rhombohedral Li2NbBiO6 in R-3, (11-20) facet, thickness t = 10.4 Å | HSE06@PBE | IP: 8.40 eV
orthorhombic Cd2HgSTe2 in Imm2, (010) facet, thickness t = 4.5 Å | r2SCAN+rVV10 | IP: 5.53 eV
HgZnS2 in P3m1, (11-20) surface, 3.9 Å film | HSE06@PBE | IP: 6.81 eV
CdZnSSe in R3m, (11-20) surface, 4.1 Å film | HSE06@PBE | IP: 6.68 eV
rhombohedral SnBiSbTe4 in R3m, 2D form, number of layers: 1 | DFT-LDA | IP: 5.15 eV
tetragonal SiHfO4 in P4/nbm, (100) facet, thickness t = 5.0 Å | r2SCAN meta-GGA | IP: 7.79 eV
tetragonal CdZn2S3 in I-4m2, (100) facet, thickness t = 3.9 Å | PBEsol+D3(BJ) | IP: 6.02 eV
trigonal Na2PdC2 in P-3m1, (11-20) facet, thickness t = 8.9 Å | DFT (PBEsol) | IP: 3.73 eV
SnPtS4 in C2/m, sheet, 1 layer | r2SCAN+D3(BJ) | IP: 6.38 eV
orthorhombic HfTi3N4Cl4 in Cmm2, 2D form, 2 ML | PBE+D3(BJ) (remark: doubtful) | IP: 6.55 eV
theta-Al2O3, (100) facet, thickness t = 11.6 Å | r2SCAN meta-GGA | IP: 7.23 eV
NaBiS2, slab model of the (11-20) surface, film thickness ~8 Å, {110}-oriented with respect to the parent cubic axes, Sb in place of the outermost Bi | HSE06 hybrid DFT | IP: 5.26 eV
Sb2S3 in C2/m, sheet, 1 layer | PBE+D3(BJ) | IP: 6.08 eV
monoclinic Bi2Sb4Se3Te6 in C2/m, 2D form, number of layers: 1 | DFT-LDA | IP: 5.13 eV
trigonal In2AlSb3 in P3m1, (11-20) facet, thickness t = 9.1 Å | HSE06@PBE | IP: 4.95 eV
cubic PtSiS in P213, (001) facet, thickness t = 5.8 Å | DFT (PBE) | IP: 5.54 eV